DFT results

TiTa2Nb5 (I4/mmm) by GGA-PBEsol -> c$_{33}$ 256.9 GPa, c$_{44}$ 41.44 GPa, polycrystalline Poisson's ratio ν (Hill average) 0.381, isotropic aggregate V$_{P}$ 4.832 km s⁻¹, transverse wave speed c$_{T}$ in a polycrystalline solid 2.118 km s⁻¹, θ$_{D}$ from elastic constants 274.9 K
orthorhombic AgNCO (No. 63), -0.8% biaxial strain in the (010) plane by MACE-MPA-0+D3(BJ) (machine-learned potential) (remark: without LO-TO splitting) -> highest optical phonon frequency at Γ 2040 cm⁻¹
half-Heusler ScPtSb (F-43m) by GGA-PBEsol (remark: without LO-TO splitting) -> highest optical phonon frequency at Γ 229 cm⁻¹
RbHS (Cmcm), at 6 GPa by AM05 -> calculated minimum direct band gap 3.119 eV
tetragonal GaAl$_{2}$P$_{2}$Sb (No. 119), at 4 GPa by r²SCAN -> average volume per atom 22.1 Å^3/atom
hexagonal Nb$_{2}$Se$_{3}$Te (No. 187) by r2SCAN+D3(BJ) -> B$_{0}$ 40 GPa
antiperovskite Sr$_{3}$SnO by r²SCAN -> average volume per atom 27.3 Å^3/atom
monoclinic HfO2 (P21/c), +3% shear strain between [100] and [010] by HSE06+BSE -> refractive index at λ = 589 nm from the Bethe–Salpeter equation 2.219 [observed: HfO2 (monoclinic, P21/c): refractive index 1.88 (film, at 630 nm, sputtered 120 min, 410 nm thick, spectrophotometry)]
tetragonal InB$_{3}$N$_{4}$ (No. 115) by PET-OMat-S (machine-learned potential) -> c$_{44}$ 171.6 GPa, polycrystalline Poisson's ratio ν (Hill average) 0.225, isotropic aggregate V$_{P}$ 9.838 km s⁻¹, transverse wave speed c$_{T}$ in a polycrystalline solid 5.859 km s⁻¹, θ$_{D}$ from elastic constants 971.0 K
orthorhombic WMoRh$_{2}$ (No. 25) by MACE-MPA-0 (machine-learned potential) -> Voigt–Reuss–Hill shear modulus 134.5 GPa, Young's modulus E in the Hill approximation 351.4 GPa, polycrystalline Poisson's ratio ν (Hill average) 0.306, isotropic aggregate V$_{P}$ 5.955 km s⁻¹, transverse wave speed c$_{T}$ in a polycrystalline solid 3.146 km s⁻¹, θ$_{D}$ from elastic constants 426.1 K
trigonal Ti$_{3}$S$_{4}$Se$_{2}$ (No. 156), on the lattice of Ge3S4Se2 by rev-vdW-DF2 -> average DOS within approximately ±0.2 eV of the Fermi level 0.229 states/eV per atom
trigonal Hf$_{3}$S$_{3}$SeTe$_{2}$ (No. 157), +3.38% shear strain between [11-20] and [0001] by rVV10 (remark: without LO-TO splitting) -> highest optical phonon frequency at Γ 276 cm⁻¹